According to PBE0@PBE, ordered GeS$_{0.125}$Se$_{0.875}$ [Pm, No. 6] has a calculated E$_{g}$^dir of 1.837 eV.
Measurements on unstrained BiFO (P4/nmm) find a band gap of 3.4 eV. According to HSE06@PBE, BiFO [R$\bar{3}$m, No. 166] ((0001) biaxial strain, ε = -2.4%) has a calculated E$_{g}$^dir of 4.408 eV.
At the PW91 level, CO$_{4}$Sn [C2/m, No. 12] (remark: doubtful) shows a hole effective mass (harmonic mean over directions) of 2.268 m_e.
According to DFT-PBEsol, MgNaP [P6$_{3}$mc, No. 186] (remark: without LO-TO splitting) has a highest phonon wavenumber at q = 0 (without LO–TO splitting) of 364 cm-1.
At the HSEsol level, a 2D form of GeSSe$_{3}$Sn (remark: doubtful) shows an EA of 5.40 eV.
According to WC, CCu$_{2}$N$_{2}$ [I4/mmm, No. 139] has a hole effective mass (harmonic mean over directions) of 0.835 m_e, a polycrystalline shear modulus in the Voigt-Reuss-Hill approximation of 24.58 GPa, a VRH Young's modulus of 68.88 GPa, an elastic modulus C$_{11}$ of 141.5 GPa and an elastic modulus C$_{12}$ of 77.40 GPa.
According to DFT (LDA), ordered Sc$_{0.5}$In$_{0.5}$N [P4/mmm, No. 123] (uniaxial strain ∥ [110]: +2.4%) has a minimum optical phonon frequency ω$_{min}$ at the Γ point (imaginary modes negative) of 109.2 cm-1.
According to r2SCAN+rVV10, Mo2Re2S5Se3 [Pm] has a DOS within ~0.4 eV of E$_{F}$ of 0.416 states/eV per atom.
According to DFT (LDA), CdSe [Fm$\bar{3}$m, No. 225] (remark: doubtful) has a DOS within ~0.2 eV of E$_{F}$ of 0.229 states/eV per atom.
At the DFT-r2SCAN level, PbSeSnTe [P4/mmm, No. 123] shows a ρ of 7.073 g/cm³, a ⟨d$_{NN}$⟩ of 3.138 Å, a lattice parameter a of 4.463 Å, a unit-cell edge length c of 6.276 Å and an avg. NN distance at the Pb site (6 neighbors) of 3.150 Å.
According to DFT-PBE, a 2D form of Bi$_{2}$GeTe$_{4}$ (+2% in-plane biaxial strain) has an EA of 4.44 eV.
According to HSE06@PBE, SSeSn [Cm, No. 8] has a calculated E$_{g}$^dir of 1.578 eV.